According to HSE06, Cs2FeF4 (I4/mmm) has a length of lattice vector a of 4.392 Å, a cell length c of 14.49 Å, a density ρ of 4.726 g/cm3, a mean nearest-neighbour distance of 2.343 Å and an average bond length from Fe to its 6 closest atoms of 2.126 Å.
At the r2SCAN level, Sn substituting for As (next to 4 Al) in GaAl3PAs3 (Amm2) (1 in 18) shows an energy of substitution of 3.0 eV.